Computed values

Compound, Symmetry, Method, net magnetic moment μ [μB/atom]
Hg2SiSe4, I-42m, hybrid DFT (HSE06), 0.00
Bi3GeS6, Cmc2_1, r2SCAN+rVV10, 0.00
Cu2GeTeSe2, Cmc2_1, r2SCAN+rVV10, 0.00
hexagonal YGaO3, P63cm, hybrid DFT (HSE06), 0.00